crystal  space group  method  density [g/cm³]  mean distance to the nearest neighbour [Å]  lattice constant a [Å]  lattice constant c [Å]  mean distance from Zr to its 8 nearest neighbours [Å]  mean distance from Ti to its 8 nearest neighbours [Å]
Nb2ZrTiO8  I4/mmm  DFT (PBEsol)  6.234  2.132  4.944  9.871  2.171  2.132